## orthorhombic Cd2Co (No. 70)
RPBE results
ΔHf: 0.19 eV atom⁻¹

## rhombohedral Ca3SbPO8 (No. 160)
SevenNet-0 (machine-learned potential) results
ΔHf: -2.46 eV atom⁻¹

## trigonal PbMgSSe (No. 156)
WC results
ΔHf: -0.77 eV atom⁻¹

## tetragonal SnHfSr3O7 (No. 107)
DFT-PBEsol results
ΔHf: -2.90 eV atom⁻¹

## orthorhombic Co2MoHfSi2 (No. 26)
SevenNet-0 (machine-learned potential) results
ΔHf: -0.75 eV atom⁻¹

## cubic AlOs2V (No. 225)
r2SCAN+rVV10 results
ΔHf: -0.59 eV atom⁻¹

## hexagonal TaMoTe4 (No. 187)
DFT (LDA) results
ΔHf: -0.31 eV atom⁻¹

## tetragonal Fe2Si5 (No. 123)
DFT-PBE results
ΔHf: -0.26 eV atom⁻¹

## monoclinic Ti2NiPt3Si2 (No. 6)
SevenNet-l3i5 (machine-learned potential) results
ΔHf: -0.73 eV atom⁻¹

## Al4S3Se3 (P2/m)
PET-OMat-S (machine-learned potential) results
remark: doubtful: it includes the strain energy of another functional's geometry
ΔHf: -0.87 eV atom⁻¹

## AuPb2Sn2 (Aea2)
DFT-PBE results
ΔHf: -0.06 eV atom⁻¹

## tetragonal NbZrSnBaO6 (No. 99)
DFT-r2SCAN results
remark: doubtful: it includes the strain energy of another functional's geometry
ΔHf: -2.76 eV atom⁻¹